Formula & Case & Method & Remark & Result \\
\hline
α-cristobalite SiO2(101) with 4.9 single silanols per nm² & band of the O-H stretch of OH bonded to Hf and Si (one mode per cell) at the reacting site after the step O-HfCl3* + NH3 → O-HfCl2(NH2)* + HCl (earlier: HfCl4 binds at O-H and loses Cl as HCl), 1.6 nm² cell & r²SCAN+rVV10 & the product may have lower forms & mean length of the bonds involved in the stretch 0.971 Å; k∥ (Cartesian, interatomic, along the bond) 45.6 eV/Å² \\
the aqueous cleavage of the Ge-H bond of GeH(SiH3)F-H (a cluster model of SiGe) by water & 3 further explicit waters, in pure water, associative path & r²SCAN-D4/SMD//B3LYP-D4 & this method missed its lab check & free energy of the pre-reaction complex with respect to the isolated reactants at 25 °C 17.4 kJ/mol; free energy of the adduct intermediate relative to the isolated reactants at 25 °C 16.5 kJ/mol; Gibbs free energy of TS2 (Ge–H cleavage and 4 H transfers) relative to the separated reactants at 25 °C 110.9 kJ/mol; Gibbs free energy of the product complex relative to the separated reactants at 25 °C -2.4 kJ/mol \\